Simulation summary

Crystal, Symmetry, System, Method, Remark, Total spin magnetic moment of the cell [μ_B], Maximum local spin moment [μ_B]
ordered Ga2Sn0.5Si0.5O5, "Amm2, no. 38", "substitutional nitrogen on the oxygen site (site 2 of 6), 10% N doping", r2SCAN meta-GGA, -, 1, 0.630
ordered CdTe0.75Se0.25, "P-43m, no. 215", "neutral native cadmium interstitial, 32-atom supercell", r2SCAN meta-GGA, doubtful, 0.250, 0.069